1. tantalum cobalt silicide (TaCoSi) [No. 216]: PBEsol formation energy per atom -0.7 eV per atom
2. intermetallic TiTaRe4 [No. 216], same cell size and shape as TiTaCr4: r2SCAN average distance from each atom to its closest neighbor 2.555 angstrom, mean distance between the rhenium site and the 6 closest atoms 2.419 angstrom
3. AsGaIn4Sb4 [No. 8]: HSE06 computed Eg (direct) 0.258 eV
4. Ge2O6SnZr [No. 6]: PBE0@PBE computed band gap 4.2 eV